DFT results

We ran ωB97M-V//ωB97X-D3(BJ) on the BH$_2$(CO) + H⁺ + 2e⁻ channel in the electron ionization of gas-phase BH$_3$(CO) (remark: not checked against measurements) and found that its thermochemical reaction threshold ΔE(0 K) is 16.75 eV.
When vacancy-mediated migration of silver in tungsten (W) (Im$\bar{3}$m) (occupying the W lattice site, associated with a missing W atom) is calculated with optB86b-vdW on r2SCAN geometries (remark: the same calculation in r2SCAN missed its lab check on differences between solutes), the activation energy of diffusion with equilibrium vacancies is 4.48 eV and the Q at fixed vacancy concentration is 1.20 eV.
We ran GGA-PBEsol on oxygen impurity at the (11$\bar{2}$2)[1$\bar{1}$00] symmetric tilt boundary in hexagonal close-packed ruthenium (solute coverage of one atom per 0.95 nm²) (remark: the same calculation in r2SCAN missed its lab check) and found that its solute trapping energy at the most stable trap site relative to an interstitial site in bulk Ru, negative if trapped is -0.70 eV.
When a rutile-type TiO$_2$–SnO$_2$ superlattice with (001) interfaces (alternating 2 and 1 cation layers, stress-free, space group P21/c) is calculated with GGA-PBEsol (remark: not checked against measurements; the rutile cell can't hold a distortion that may lower it), the lowest optical phonon frequency at q = 0 (36-atom cell, no non-analytic correction) is 62 cm^-1 and the Gamma-point frequency of the top optical branch (36-atom cell, nonanalytic term omitted) is 772 cm^-1.
We ran PBE0-D3(BJ)/SMD//B3LYP-D4 on the reaction HCl + SiF$_2$(OSiH$_3$)$_2$ → SiF$_2$Cl(OSiH$_3$) + SiH$_3$(OH) in aqueous solution (undissociated solutes at 1 mol L⁻¹ in pure water, no explicit solvent molecules) (remark: checked against only a few measurements) and found that its Gibbs free energy of reaction at 25 °C is 26.6 kJ/mol.
We ran r2SCAN-D4/SMD//B3LYP-D4 on the aqueous cleavage of the Si-N bond of SiF3-N(SiH3)2 (a cluster model of silicon nitride) by HF2⁻ with NH4⁺ (3 further explicit waters, etchant at 1 mol/L, its parts already together, associative path) (remark: this method missed its lab check) and found that its G(reactant complex) − G(separated reactants) at 25 °C is 27.6 kJ/mol, its ΔG of the first intermediate (adduct) vs. separated reactants at 25 °C is -22.8 kJ/mol, its free energy of the second transition state (Si–F bond formation and hydrogen transfer) with respect to the isolated reactants at 25 °C is 3.4 kJ/mol, its relative Gibbs energy of the adduct INT2 (25 °C, separated reactants as zero) is -13.2 kJ/mol, its free energy of the third transition state (2 hydrogen transfers) relative to the isolated reactants at 25 °C is -13.6 kJ/mol and its G(INT3, adduct) − G(separated reactants) at 25 °C is -58.2 kJ/mol.
When the gas-phase dissociation MnMe(CO)2 → MnMe(CO) + CO is calculated with PBE0-D3(BJ)//ωB97X-D3(BJ) (remark: not checked against measurements; a structure keeps a stray imaginary mode), the bond dissociation energy at 0 K is 0.69 eV.
We ran RPBE//rev-vdW-DF2 on the reaction TiCpCl3* + AlH(CH3)2* → TiCpCl2* + AlH(CH3)2Cl* on Al-terminated Al3Ti(110) (remark: this method puts whole depositions too far uphill) and found that its energy change of the surface reaction, each species adsorbed on its own is -0.37 eV.
When the etch step (*N)Si(OH)3 + H2O(g) → *NH + Si(OH)4(g) (H2O breaking the last Si-N back bond; once the site has reacted with 2 H2O) on beta-Si$_3$N$_4$ (0001) surface bearing 6.0 NH$_2$ and 6.0 NH per nm² (in-plane supercell area: 1.50 nm2) is calculated with ωB97M-V//r2SCAN+rVV10 with a CCSD(T) cluster correction (remark: not checked against measurements), the adsorption energy before reaction (negative if bound) is -0.52 eV, the reaction energy ΔE = E(separated products) − E(separated reactants) is -0.07 eV, the energy change from the separated reactants to the products as adsorbed, desorption not included is -1.23 eV and the product desorption energy is 1.17 eV.
We ran DD-PBE0 + transition-state theory with r2SCAN prefactors on interstitial hydrogen in amorphous indium gallium zinc oxide (In:Ga:Zn = 2:1:1) (171-atom cell, configuration 2) (remark: a learned potential made the glass; the activation energy is too high, to judge by measurements) and found that its effective activation energy of defect diffusion, charge state +1, 100 to 400 °C is 1.16 eV and its log10 of the frequency factor D$_0$ for diffusion in cm²/s, charge +1, 100–400 °C is -1.8.
When the second transition state in the aqueous oxidation of the Si-H bond of Si(SiH3)3-H (a cluster model of silicon) by H2O2 (3 further explicit waters, etchant at 1 mol/L, multistep oxidation; at this point: H-O forms, Si-H breaks and O-O breaks) is calculated with ωB97M-V/SMD//B3LYP-D4, the Si(central)–H(leaving) Wiberg index is 0.71, the net atomic charge of the silicon centre from intrinsic atomic orbitals is 0.34 e and the partial charge on the leaving hydrogen from intrinsic atomic orbital analysis is -0.11 e.
When the aqueous cleavage of the Si-Sb bond of SiH2(OH)-SbH2 (a cluster model of antimony-doped silicon) by OH⁻ (3 further explicit waters, etchant at 1 mol/L, associative path) is calculated with PBE0-D3(BJ)/SMD//B3LYP-D4 (remark: this method missed its lab check; in ωB97M-V/SMD it lies below a neighboring minimum, so is no barrier from that side), the ΔG of TS2 vs. separated reactants (Si–Sb cleavage, 25 °C) is 6.5 kJ/mol.
When the aqueous cleavage of the Al-O bond of Al(OH)F(H2O)-OAl(OH)2(H2O) (a cluster model of Al2O3) by HF (3 further explicit waters, etchant at 1 mol/L, a path on which the metal first binds the new group) is calculated with ωB97M-V/C-PCM//B3LYP-D4 (remark: this method missed its lab check; the metal has fewer neighbors than in many solids, so may react far more easily than its film; the metal may hold too few waters; ωB97M-V's barriers on metals are below measured ones; forms with a further bridge, which can be much lower, were left out), the effective activation Gibbs energy at 25 °C (maximum rise above the lowest preceding minimum, reactants included) is 57.7 kJ/mol and the per-bond log10 TST rate (rate in s⁻¹) for 1 M etchant at T = 25 °C is 2.7.
When hydrogen in an interstitial position adjacent to silicon-site gallium (H$_\text{i}$–Ga$_\text{Si}$) in low quartz (silicon dioxide) (total magnetization (μB): 1 for q = -1, 0 for q = -2, metastable minimum for q = -1) is calculated with r2SCAN + one-dimensional multiphonon theory with HSE06 coupling (remark: one charge is never the lowest (negative U); the pair isn't bound at some charges; one vibration describes it poorly; the repulsion is overstated; depends on where the coupling is taken; such values missed their lab check badly, and real capture can be far faster), the direct nonradiative multiphonon electron capture cross section at T = 300 K, initial charge state -1 is 2.6e-19 cm².
We ran binary-encounter-Bethe (BEB) theory on Hartree-Fock orbitals with an ωB97M-V threshold on gaseous GaMe2I (name: iododimethylgallium) (remark: not checked against measurements) and found that its σ$_{ion}$ (total, electron impact, 70 eV) is 14.1 Å², its σ$_{ion}$ (total, electron impact, 100 eV) is 13.3 Å², its σ$_{ion}$ (total, electron impact, 200 eV) is 10.3 Å², its σ$_{ion}$ (total, electron impact, 500 eV) is 6.01 Å² and its σ$_{ion}$ (total, electron impact, 1000 eV) is 3.68 Å².
We ran rev-vdW-DF2 on the reaction Mo(N(CH3)2)4(NH)* → Mo(N(CH3)2)3(NH)* + N(CH3)2* on Mo/N-terminated β-Mo2N(001) (remark: this method puts whole depositions too far uphill) and found that its energy change of the surface reaction, each species adsorbed on its own is -0.98 eV.